Simulation summary

1. tetragonal HfZr4In (No. 123): PET-OMat-S (machine-learned potential) elastic constant C44 45.62 GPa, Voigt-Reuss-Hill Poisson ratio ν_VRH 0.344, polycrystalline longitudinal sound velocity 3.972 km s⁻¹, polycrystalline transverse sound velocity 1.937 km s⁻¹, Debye characteristic temperature from elastic data 228.1 K
2. Cr13CoIr2 (P4/mmm): MACE-MPA-0 (machine-learned potential) elastic constant C44 115.9 GPa, Voigt-Reuss-Hill Poisson ratio ν_VRH 0.266, polycrystalline longitudinal sound velocity 5.649 km s⁻¹, polycrystalline transverse sound velocity 3.190 km s⁻¹, Debye characteristic temperature from elastic data 459.9 K
3. tetragonal aluminium sulphide (Al2S3) (No. 109), using the Al2Se3 cell parameters: MACE-MPA-0 (machine-learned potential) elastic constant C44 15.62 GPa, Voigt-Reuss-Hill Poisson ratio ν_VRH 0.143, polycrystalline longitudinal sound velocity 4.785 km s⁻¹, polycrystalline transverse sound velocity 3.088 km s⁻¹, Debye characteristic temperature from elastic data 330.6 K
4. Ag3Mn3VS8 (R-3m): DFT-r2SCAN elastic constant C44 0.47 GPa, largest local spin magnetic moment μ_spin 3.873 μ_B
5. CuGeO3 (R3c): MACE-MPA-0 (machine-learned potential) elastic constant C44 42.27 GPa, Voigt-Reuss-Hill Poisson ratio ν_VRH 0.355, polycrystalline longitudinal sound velocity 6.410 km s⁻¹, polycrystalline transverse sound velocity 3.039 km s⁻¹, Debye characteristic temperature from elastic data 473.2 K
6. tetragonal Mn2CoSi (No. 139): SevenNet-l3i5 (machine-learned potential) elastic constant C44 161.0 GPa, Voigt-Reuss-Hill Poisson ratio ν_VRH 0.318, polycrystalline longitudinal sound velocity 5.994 km s⁻¹, polycrystalline transverse sound velocity 3.098 km s⁻¹, Debye characteristic temperature from elastic data 461.4 K
7. trigonal AuSnSb (No. 156): SevenNet-l3i5 (machine-learned potential) elastic constant C44 18.46 GPa, Voigt-Reuss-Hill Poisson ratio ν_VRH 0.415, polycrystalline longitudinal sound velocity 2.693 km s⁻¹, polycrystalline transverse sound velocity 1.028 km s⁻¹, Debye characteristic temperature from elastic data 117.3 K
8. tetragonal TaFe2Al (No. 123): PET-OMat-S (machine-learned potential) elastic constant C44 94.88 GPa, Voigt-Reuss-Hill Poisson ratio ν_VRH 0.277, polycrystalline longitudinal sound velocity 5.874 km s⁻¹, polycrystalline transverse sound velocity 3.262 km s⁻¹, Debye characteristic temperature from elastic data 459.5 K
9. hexagonal Ti3Ru2Tl3 (No. 189): MACE-MPA-0 (machine-learned potential) elastic constant C44 44.72 GPa, Voigt-Reuss-Hill Poisson ratio ν_VRH 0.332, polycrystalline longitudinal sound velocity 3.983 km s⁻¹, polycrystalline transverse sound velocity 1.996 km s⁻¹, Debye characteristic temperature from elastic data 253.5 K
10. rhombohedral CaSnC2O6 (No. 148): SevenNet-l3i5 (machine-learned potential) elastic constant C44 22.23 GPa, Voigt-Reuss-Hill Poisson ratio ν_VRH 0.343, polycrystalline longitudinal sound velocity 5.184 km s⁻¹, polycrystalline transverse sound velocity 2.536 km s⁻¹, Debye characteristic temperature from elastic data 354.8 K
11. tetragonal CoNi2Ga (No. 123): MACE-MPA-0 (machine-learned potential) elastic constant C44 108.1 GPa, Voigt-Reuss-Hill Poisson ratio ν_VRH 0.306
12. tetragonal ScHf4Tl5 (No. 123): PET-OMat-S (machine-learned potential) elastic constant C44 49.43 GPa, Voigt-Reuss-Hill Poisson ratio ν_VRH 0.309, polycrystalline longitudinal sound velocity 3.142 km s⁻¹, polycrystalline transverse sound velocity 1.651 km s⁻¹, Debye characteristic temperature from elastic data 194.4 K
13. rhombohedral InGa3Al4P8 (No. 160): MACE-MPA-0+D3(BJ) (machine-learned potential) elastic constant C44 33.71 GPa, Voigt-Reuss-Hill Poisson ratio ν_VRH 0.306, hardness (Vickers, empirical estimate) 6.006 GPa, polycrystalline longitudinal sound velocity 6.494 km s⁻¹, polycrystalline transverse sound velocity 3.431 km s⁻¹, Debye characteristic temperature from elastic data 414.7 K
14. rhombohedral Mg2Sn5S5Se2 (No. 160): PET-OMAD-S (machine-learned potential) elastic constant C44 45.32 GPa, Voigt-Reuss-Hill Poisson ratio ν_VRH 0.295, polycrystalline longitudinal sound velocity 4.395 km s⁻¹, polycrystalline transverse sound velocity 2.370 km s⁻¹, Debye characteristic temperature from elastic data 278.5 K
15. Cd4SSe3 (P3m1): Stillinger-Weber (force field) elastic constant C44 31.03 GPa, Voigt-Reuss-Hill Poisson ratio ν_VRH 0.248, polycrystalline longitudinal sound velocity 4.251 km s⁻¹, polycrystalline transverse sound velocity 2.460 km s⁻¹, Debye characteristic temperature from elastic data 271.1 K
16. hexagonal CaIr2In9 (No. 191): MACE-MPA-0 (machine-learned potential) elastic constant C44 22.77 GPa, Voigt-Reuss-Hill Poisson ratio ν_VRH 0.366, polycrystalline longitudinal sound velocity 3.054 km s⁻¹, polycrystalline transverse sound velocity 1.403 km s⁻¹, Debye characteristic temperature from elastic data 162.0 K
17. tetragonal LaPbBi2 (No. 123): PET-OMat-S (machine-learned potential) elastic constant C44 25.90 GPa, Voigt-Reuss-Hill Poisson ratio ν_VRH 0.348, polycrystalline longitudinal sound velocity 2.672 km s⁻¹, polycrystalline transverse sound velocity 1.290 km s⁻¹, Debye characteristic temperature from elastic data 136.7 K
18. trigonal SnPb2S3 (No. 164): DFT (LDA) elastic constant C44 57.12 GPa, Voigt-Reuss-Hill Poisson ratio ν_VRH 0.256, polycrystalline longitudinal sound velocity 3.978 km s⁻¹, polycrystalline transverse sound velocity 2.278 km s⁻¹, Debye characteristic temperature from elastic data 261.0 K
19. trigonal YGeTeO6 (No. 149): MACE-MPA-0 (machine-learned potential) elastic constant C44 68.25 GPa, Voigt-Reuss-Hill Poisson ratio ν_VRH 0.301, polycrystalline longitudinal sound velocity 6.189 km s⁻¹, polycrystalline transverse sound velocity 3.300 km s⁻¹, Debye characteristic temperature from elastic data 466.7 K
20. AgTmSe2 (R-3m): SevenNet-l3i5 (machine-learned potential) (remark: doubtful: it relaxed to a cell whose proportions differ from the given one's by over 8%) elastic constant C44 7.47 GPa, Voigt-Reuss-Hill Poisson ratio ν_VRH 0.380, polycrystalline longitudinal sound velocity 3.201 km s⁻¹, polycrystalline transverse sound velocity 1.408 km s⁻¹, Debye characteristic temperature from elastic data 164.1 K
21. CaLa2Ag6 (P6/mmm): PET-OMat-S (machine-learned potential) elastic constant C44 15.50 GPa, Voigt-Reuss-Hill Poisson ratio ν_VRH 0.367, polycrystalline longitudinal sound velocity 2.999 km s⁻¹, polycrystalline transverse sound velocity 1.375 km s⁻¹, Debye characteristic temperature from elastic data 158.2 K
22. tetragonal NaAlGeSe4 (No. 82): PET-OMAD-S (machine-learned potential) elastic constant C44 18.51 GPa, Voigt-Reuss-Hill Poisson ratio ν_VRH 0.257, polycrystalline longitudinal sound velocity 3.062 km s⁻¹, polycrystalline transverse sound velocity 1.753 km s⁻¹, Debye characteristic temperature from elastic data 194.3 K
23. tetragonal InAlPSb (No. 115): DFT-PBEsol elastic constant C44 36.81 GPa, Voigt-Reuss-Hill Poisson ratio ν_VRH 0.291, hardness (Vickers, empirical estimate) 4.362 GPa, polycrystalline longitudinal sound velocity 4.654 km s⁻¹, polycrystalline transverse sound velocity 2.527 km s⁻¹, Debye characteristic temperature from elastic data 279.7 K
24. Cu7Au2 (P-31m): EAM (force field) elastic constant C44 20.67 GPa, Voigt-Reuss-Hill Poisson ratio ν_VRH 0.421, polycrystalline longitudinal sound velocity 3.441 km s⁻¹, polycrystalline transverse sound velocity 1.274 km s⁻¹, Debye characteristic temperature from elastic data 182.2 K